With r2SCAN, we obtain for a Fe interstitial in Hf4 N3 Si1 in P63/mmc (remark: with the framework broken) a binding energy of a single interstitial Fe atom of 0.48 eV. With r2SCAN, we obtain for interstitial Fe in MgAl6O10 in Cm (remark: may include the filling of a band) a binding energy of a single interstitial Fe atom of -5.49 eV. Calculations on a Fe interstitial in ordered Ge0.5Si0.5S2 in I-4 with r2SCAN yield a binding energy of a single interstitial Fe atom of -1.58 eV, an effective volume of one added iron atom of 6.0 Å³ and a total magnetic moment of the cell with one extra Fe atom relative to the pristine cell of 2 μB. Calculations on interstitial Fe in Ca2Hf7O16 in R-3 with r2SCAN yield a binding energy of a single interstitial Fe atom of -4.46 eV, an effective volume of one added iron atom of 7.9 Å³ and a total magnetic moment of the cell with one extra Fe atom relative to the pristine cell of 2 μB. With r2SCAN, we obtain for a Fe interstitial in Si3 Y1 in I4/mmm a binding energy of a single interstitial Fe atom of 0.56 eV, an effective volume of one added iron atom of 5.7 Å³ and a total magnetic moment of the cell with one extra Fe atom relative to the pristine cell of 0.00 μB. With r2SCAN, we obtain for a Fe interstitial in Bi1 O3 Sr1 in P21/c (remark: with the framework broken) a binding energy of a single interstitial Fe atom of 0.05 eV.